At the DFT (PBEsol) level, B at the Σ3 (112)[1-10] symmetric tilt grain boundary in bcc Mo (one solute atom per 0.73 nm²) (remark: the same calculation in r2SCAN missed its lab check) shows an E_seg at the most stable segregation site, relative to an interstitial site in bulk Mo (negative if bound) of -1.29 eV.
According to HSE06 ΔSCF on r²SCAN+rVV10 geometries, a surface O atom (bonded to H and Si, and to Al of the adsorbate; donating an H bond to O; level with the adsorbate-free surface's top heavy atom) beside the adsorbed product of the step O-AlMe(OiPr)* + O3 → O-Al(OiPr)(OOOMe)* (earlier: AlMe2(OiPr) monomer binds at O-H and loses Me as CH4) on α-cristobalite SiO2(101) with 4.9 single silanols per nm² (coverage 0.61 per nm²) (remark: its lab check passed, but had no case like this; the product may have lower forms) has an O 1s binding energy (referenced to the vacuum level of the adsorbate-free surface, calibrated to one measured line) of 539.64 eV and an O 1s CLS relative to the substrate component of 1.68 eV.